{"formula": "(101)-oriented α-cristobalite SiO2 with a single-silanol surface concentration of 4.9 × 10¹⁴ cm⁻²", "case": "C atom (in a molecule with no bond to the surface; bonded to 3 H and N; one of 4 alike) of intact adsorbed SiH2(NMe2)2, adsorbed at an areal density of 0.61/nm²", "xc": "r²SCAN ΔSCF on r²SCAN+rVV10 geometries", "remark": "not checked against measurements", "core-level C 1s binding-energy shift (relative to C bonded to 3 H and N in gaseous SiH2(NMe2)2) [eV]": 0.40, "initial-state part of the C 1s shift (relative to C bonded to 3 H and N in gaseous SiH2(NMe2)2) [eV]": 1.02, "final-state (screening) part of the C 1s shift (relative to C bonded to 3 H and N in gaseous SiH2(NMe2)2) [eV]": -0.62}
{"formula": "atomic nitrogen incorporated interstitially just below the Si-terminated (011) facet of IrSi", "case": "axes b < a < c, weakest-bound atom of a 5.1 N atoms/nm² adlayer (4 per cell), rest left on the surface, most stable site within 2.15 Å below the surface", "xc": "r²SCAN+rVV10 on rescaled rev-vdW-DF2 geometries", "remark": "the same calculation in rev-vdW-DF2 missed its lab check on pure metals; the layer reconstructs the surface, and other reconstructions may be lower; a whole plane shifted sideways, so it may depend on the slab's size; metastable, as a structure with another adatom moved lies lower; reference state: metastable, as a structure with two adatoms bonded lies lower", "ΔE relative to on-surface N [eV]": 1.09}
{"formula": "clean surface of Al2O3 in the amorphous phase", "case": "Ru atom (bonded to 10 C, and to Al of the surface) of intact adsorbed RuCp2, adsorbed at an areal density of 0.90/nm²", "xc": "r²SCAN+rVV10", "remark": "one small patch, and a learned potential made the glass; a bond of the surface opens", "shortest Ru–C bond length [Å]": 2.17, "Ru-C bond length (max) [Å]": 2.23, "Ru–Al bond length to the surface [Å]": 2.64, "vertical offset Δz from the highest non-H atom of the pre-adsorption surface [Å]": 2.0}
{"formula": "ceria (CeO2)", "case": "Rh(Ce)", "xc": "r²SCAN with HSE06 band edges", "remark": "less sure for a partly filled d or f shell; r2SCAN misplaces the host's 4f levels; the host's gap may be too narrow", "(6+/5+) transition level above the valence band [eV]": 0.43, "(6+/5+) transition level below the conduction band [eV]": 3.20, "(5+/4+) transition level above the valence band [eV]": 1.17, "(5+/4+) transition level below the conduction band [eV]": 2.46, "(4+/1+) transition level above the valence band [eV]": 1.20, "(4+/1+) transition level below the conduction band [eV]": 2.43}
{"formula": "pristine monoclinic HfO2(-111)", "case": "F atom (bonded to 2 Hf of the surface; F-surface Hf 2.11 to 2.14 Å) of the adsorbed product of the step WF5* → WF4* + F* (earlier: WF6 dissociates at its bond to F), adsorbed at an areal density of 0.76/nm²", "xc": "PBEsol ΔSCF on r²SCAN+rVV10 geometries", "remark": "its lab check passed, but had no case like this; the product may have lower forms", "F 1s core-level binding energy (CLBE, from the surface's pre-adsorption vacuum level, aligned to one measured peak) [eV]": 690.43}
{"formula": "a shorted capacitor of tetragonal (P4mm) PbZr0.5Ti0.5O3 (001) between Cr(001) electrodes", "case": "17 cation planes thick, ending in PbO, ordered alloy, bcc Cr strained to fit the film, abrupt single-domain model", "xc": "RPBE on r²SCAN+rVV10 geometries", "remark": "the same calculation in r2SCAN+rVV10 missed its lab check; sensitive to spin; a band edge is near the Fermi level in r2SCAN+rVV10, so carriers may spill into the film; electrons in the film probably pin an interface's barrier; includes any change in the interface's bonding", "ferroelectric modulation of the electron barrier height (polarisation away from minus towards the electrode) [eV]": -0.11}
{"formula": "Mo(acac)3* -> Mo(CH3C(O)CC(CH3)O)(acac)2* + H* on Mo(110), C2H5 precoverage 3.4 per nm²", "case": "1.75 nm² cell, acac: acetylacetonate", "xc": "harmonic transition-state theory on RPBE//rev-vdW-DF2", "remark": "may be too fast, as any rise to the separated fragments isn't counted; the reactant is unbound in this method, so this means little", "log10 of the rate constant of the forward reaction in s⁻¹ at 200 °C": 12.6, "log10 of the rate constant of the forward reaction in s⁻¹ at 300 °C": 12.7, "log10 of the rate constant of the forward reaction in s⁻¹ at 400 °C": 12.9}
{"formula": "Si", "sg": "Fd-3m, #227", "case": "Cr_Si at the 60° perfect dislocation, Burgers vector 1/2⟨110⟩, line along ⟨110⟩, glide plane (111), core structure: glide set, with a 5/7 ring and its core atoms paired along the line, one defect per 15.4 Å of line", "xc": "r²SCAN", "remark": "not checked against measurements", "(0/-1) transition level above the bulk valence band maximum for the defect in bulk material [eV]": 0.77}
{"formula": "nitrogen incorporated in place of oxygen in an amorphous In-Zn-O network (In-to-Zn ratio of 1 to 2)", "case": "O site coordinated by two Zn (2.00, 2.09 Å) and two In (2.08, 2.09 Å) in the pristine host", "xc": "DD-PBE0", "remark": "a learned potential made the glass; not checked against measurements, and a related check on crystals missed; a single hole may be bound too weakly; one site in one model; may include the glass's own relaxation; includes a lasting rearrangement of the glass; a lower form of another sort isn't counted", "U_eff [eV]": -0.92}
{"formula": "Ta-doped anatase TiO2 (I41/amd) with 3.12% of the Ti sites substituted (9.1×10²⁰ cm⁻³)", "case": "without spin-orbit coupling, periodic arrangement of neutral dopant atoms, undoped bulk r2SCAN cell dimensions", "xc": "LAK on r²SCAN geometries", "remark": "the same calculation in HSE06 missed its lab check", "calculated doped-minus-undoped band gap difference using the host-like band edges [eV]": 0.067}
{"formula": "ZnO", "case": "Ga(Zn)-V(Zn) associate, global-minimum configuration found for each charge state", "xc": "HSEsol", "remark": "its two charges lie on unlike sites or axes; not checked against measurements", "(0/1−) acceptor level above the valence band [eV]": 0.72, "∂(ε(0/-1) − E_VBM)/∂P [meV/GPa]": -4, "pressure coefficient of the energy separation from the (0/-1) level up to the CBM [meV/GPa]": 19}
{"formula": "bare β-Si3N4(10-10)", "case": "etch step CH2F2(g) → CH2F (on 1 N) + F (on 1 Si), with the surface's N-Si parted (CH2F2 breaking its C-F bond), 1.32 nm² cell", "xc": "r²SCAN+rVV10", "remark": "not checked against measurements", "kinetic barrier from the starting point of the reaction pathway [eV]": 0.02, "saddle-point energy relative to the separated-reactant asymptote [eV]": -0.96, "backward activation energy Ea,b [eV]": 3.97}
{"formula": "first transition state in the aqueous cleavage of the Ge-Ge bond of Ge(OH)3-GeH3 (a cluster model of germanium) by HF2⁻ with NH4⁺", "case": "3 further explicit waters, etchant at 1 mol/L, its parts already together, associative path; at this point: Ge-F forms and H transfer", "xc": "B3LYP-D4/C-PCM", "internuclear distance of the scissile Ge–Ge bond to the leaving group [Å]": 2.429, "abs(ν_imag) [cm-1]": 71, "length of the forming Ge–F bond [Å]": 2.655, "entering group–reaction centre–leaving group angle [deg]": 79}
{"formula": "F_O defect in amorphous Ga2O3", "case": "O site, originally CN = 3 with r(O–Ga) = 1.86, 1.89, 1.96 Å", "xc": "HISS", "remark": "a learned potential made the glass; not checked against measurements; one site in one model", "Fermi level, counted upwards from the conduction band minimum, at which the ion takes two electrons and parts into a neutral O vacancy and a distant ion (charge +1) [eV]": -0.35}
{"formula": "4H-SiC", "case": "B(Si)-Cl(C) associate, 4H polytype, charge -1, spin 1/2, on the hexagonal site of C and the quasi-cubic site of Si, about C1 symmetry, nucleus: Si with 3 C at 1.83 to 1.84 Å and 1 Cl at 2.44 Å, with the most spin", "xc": "PBEsol on HSE06 geometries", "net spin within the atom's Voronoi cell [electrons]": 0.252}
{"formula": "the reaction Hf(CH2)(CH3)* → Hf(CH3)* + CH2* on Si-terminated HfSi(210) (axes b < c < a)", "xc": "optB88-vdW//rev-vdW-DF2", "remark": "this method puts whole depositions too far uphill", "surface reaction energy ΔE, each adsorbate in its own cell [eV]": 0.43}
{"formula": "C2H5NO2 binding to [Hf(C2H5NO2)(OH)2(H2O)3]²⁺ in water (giving [Hf(C2H4NO2)(C2H5NO2)(OH)(H2O)3]²⁺ + H2O)", "case": "ligand, in any protonation state: glycinate", "xc": "PBE0-D3(BJ)/SMD//B3LYP-D4 with 12 explicit outer waters", "remark": "not checked against measurements, and ωB97M-V/SMD's mean absolute error on binding constants is 2.5 log units", "log K value for the reaction at 25 °C": 0.5}
{"formula": "near-interface O vacancy with 2 N substituted for 2 O beside it, for amorphous HfO2 on amorphous SiO2", "case": "0.3 Å into the a-HfO2 from interface 1", "xc": "TASK", "remark": "one site in one model; shallow levels aren't counted; involves a charge at which two N have bonded as N2 or its anion; the defect moves or rebonds away from this site; includes a wider rearrangement of the stack", "preferred charge state for a Fermi level at the valence band top of amorphous HfO2 [e]": 6, "stable charge q with the Fermi energy at the amorphous HfO2 conduction-band edge [e]": -2}
{"formula": "HfF4 + H → HfF3 + HF reaction with all species adsorbed on Hf/N-terminated HfN(100)", "xc": "rev-vdW-DF2", "remark": "this method missed its lab check; a lower path, on which other bonds change too, may exist; freeing the products takes more than this barrier; a lower minimum lies just before the saddle; only an estimate, as no saddle converged; a reactant or product has no intact minimum", "Ea relative to separately adsorbed reactants [eV]": 2.67}
{"formula": "Hf2Si2O5N2 (amorphous)", "case": "reaction Hf-O + HCl → Hf-Cl + H-O of one molecule with one Hf-O bond, attack on Hf bonded to 4 O and 2 N, cleaving one typical 1.97 Å bond to O that bridges 2 Hf at 132°", "xc": "PBE0-D3(BJ) on r²SCAN+rVV10 geometries", "remark": "a learned potential made the glass", "calculated band gap at Γ of the host cell before the molecule is added [eV]": 4.96}
{"formula": "Y2O3 (amorphous)", "case": "one Ar atom, one amorphous cell, at the diffusion path's bottleneck, nearest atom 1.69 Å from its center in the gas-free matrix, minimum penetrant–matrix distance Ar–O 2.68 Å", "xc": "r²SCAN on r²SCAN+rVV10 geometries", "remark": "not checked against measurements; a learned potential made the glass; bonds of the glass change; what the saddle joins is unconfirmed; a lower path may be missing; the top is approximate, as no saddle converged", "overall permeation barrier along the optimal minimum-energy path (MEP) through the glass, referenced to the isolated gas species [eV]": 4.15, "Ea for diffusion (highest transition state on the easiest route through the glass vs. the most stable site) [eV]": 3.29}
{"formula": "a-In–Ga–Zn–O with cation ratio In:Ga:Zn = 3:1:1", "case": "In atom (neighbours O at 2.00, 2.03, 2.04 and 2.16 Å; nearest metal Ga at 3.07 Å; 2.23 Å from the defect) at an O vacancy (charge +2; the missing O was bonded to 4 In; nearest metals In at 2.2 Å, In at 2.5 Å, In at 2.6 Å, In at 2.7 Å and In at 3.1 Å)", "xc": "HSE06 on r²SCAN geometries", "remark": "such values missed their lab check, which had only other elements; a learned potential made the glass", "¹¹⁵In nuclear quadrupole coupling constant (C_Q) [MHz]": 451, "quadrupolar asymmetry parameter ηQ": 0.81}
{"formula": "Ge(110), with one H on each top Ge atom", "case": "etch step (*Ge)(*GeH)GeF2 + F2(g) → (*GeH)GeF3 + *GeF (F2 breaking the Ge-Ge back bond; once the site has reacted with 1 HF), 1.36 nm² cell", "xc": "r²SCAN+rVV10", "minimum of the two new Ge-F bond lengths in the product [Å]": 1.73, "length of the new Ge-F bond in the product, longer of two [Å]": 1.79}
{"formula": "Ni replacing Ti at the Si-terminated 3C-SiC(111)/C54 TiSi2(001) coincidence interface", "case": "substituting on the most open Ti site, one solute atom per 0.59 nm², matched at 3:7 surface cells, rotated by 10.7°, SiC strained by 1.6% and 1%, with a the shortest axis and c the longest", "xc": "r²SCAN", "remark": "not checked against measurements; an idealized interface, with no sites tried inside the SiC", "E_seg vs. substitutional solute in bulk TiSi2 (E_seg < 0: segregation favored) [eV]": 0.33}
{"formula": "adsorbed HCOOH → adsorbed CHOH + adsorbed O on Ru(10-15) bearing 1.2 adsorbed chd per nm²", "case": "1.69 nm² cell, chd: 1,3-cyclohexadiene", "xc": "harmonic transition-state theory on r²SCAN+rVV10//rev-vdW-DF2", "remark": "the same calculation in rev-vdW-DF2 missed its lab check on clean surfaces' barriers", "log10 of the rate constant of the forward reaction in s⁻¹ at 200 °C": 5.2, "log10 of the rate constant of the forward reaction in s⁻¹ at 300 °C": 6.5, "log10 of the rate constant of the forward reaction in s⁻¹ at 400 °C": 7.5, "log10 of the reverse rate constant in s⁻¹ at 300 °C, per site at unit coverages": -1.7}
{"formula": "NiSi2", "sg": "Fm-3m, #225", "case": "H hopping between interstitial positions", "xc": "RPBE on rescaled r²SCAN geometries", "remark": "not checked against measurements; reaching this path from the most stable site may cost more", "activation barrier for 3D migration neglecting zero-point vibrational energy [eV]": 0.08, "activation energy for three-dimensional migration including r2SCAN zero-point energy [eV]": 0.08}
{"formula": "clean, distorted cubic TaN(100) surface", "case": "surface Ta atom (bonded to 5 N, and to O of the adsorbate; 0.5 Å below the adsorbate-free surface's top heavy atom; one of 2 alike) beside the adsorbed product of the step MoO2Cl2 → MoO2Cl* + Cl*, adsorbed at an areal density of 0.65/nm²", "xc": "RPBE ΔSCF on r²SCAN+rVV10 geometries", "remark": "its lab check passed, but had no case like this; the thin slab distorts; the surface is metastable, as it has a lower form; the program warned about the relaxation's electronic state; the slab is probably too thin, so it may be 0.4 eV off; the product may have lower forms", "tantalum 4f7/2 core-electron binding energy shift (ΔCEBE) from the same level in the substrate [eV]": 0.20}
{"formula": "an extra Rh atom in organosilicate glass (SiCOH) with one methyl group to three Si", "case": "charge +1, Fermi level at mid-gap, mean over cells' lowest sites", "xc": "PBEsol on r²SCAN geometries", "remark": "not checked against measurements; the glass is a bond-switching model", "solution energy relative to bulk Rh [eV]": 4.80, "solution energy relative to an isolated Rh atom [eV]": -1.88}
{"formula": "Ga on Hf's site near the interface of amorphous HfO2 on amorphous In3GaZn2O8", "case": "1.9 Å into the amorphous HfO2 from interface 1, at a site bonded to 8 O, Fermi level at the VBM of amorphous In3GaZn2O8, against α-Ga and hcp Hf", "xc": "HISS", "remark": "one site in one model; a hybrid's energy for a metal is a doubtful reference; not checked against measurements", "E^f (q = 0) [eV]": 7.81, "E^f (q = -1) [eV]": 9.06}
{"formula": "a-In–Ga–Zn–O with cation ratio In:Ga:Zn = 1:2:1", "case": "O atom (bonded to 3 Ga; 2.76 Å from the defect) at an O vacancy holding one H (charge +1; as H on metal; the missing O was bonded to 2 Ga and 1 Zn; nearest metals Ga at 1.6 Å, Zn at 2.6 Å, Ga at 2.7 Å, Ga at 2.9 Å and Ga at 3.1 Å)", "xc": "r²SCAN", "remark": "such values missed their lab check; a learned potential made the glass", "¹⁷O QCC (C_Q) [MHz]": 5.84, "quadrupolar asymmetry parameter ηQ": 0.07}
{"formula": "wurtzite CdSe", "case": "Bi(Se)", "xc": "DD-RSH-CAM", "remark": "spin-orbit coupling matters here, and is left out; this method missed its lab check", "(3+/1+) transition level above the valence band [eV]": 0.70, "(3+/1+) transition level below the conduction band [eV]": 1.41, "(1+/0) donor level above the valence band [eV]": 0.84, "(1+/0) donor level below the conduction band [eV]": 1.26, "(0/1−) acceptor level above the valence band [eV]": 1.35, "(0/1−) acceptor level below the conduction band [eV]": 0.75}
{"formula": "anatase TiO2", "sg": "I41/amd", "case": "interstitial Au, in the lowest form on its migration path", "xc": "HSE", "remark": "not checked against measurements", "lowest principal elastic dipole moment at charge +3 and EF = Ev (positive sign: defect expands the lattice) [eV]": 15.6, "intermediate principal value of the elastic dipole tensor (positive = expansive) for charge state +3, Fermi level at the VBM [eV]": 22.9, "elastic dipole tensor, max. principal value (q = +3, EF at VBM, > 0 for expansion) [eV]": 22.9}